DFT results

| crystal | space group | method | crystal elongation from the Wulff construction | particle flatness (Wulff model) | area fraction of the dominant facet family in the Wulff shape [%] | Wulff-averaged surface energy [J/m^2] | formation energy at a particle size of 5 nm [eV atom⁻¹] | sphericity Ψ of the equilibrium particle shape |
|---|---|---|---|---|---|---|---|---|
| K2Zn13Te14 | Cmm2, No. 35 | r²SCAN+rVV10 | 1.28 | 1.78 | 47 | 0.31 | -0.474 | 0.83 |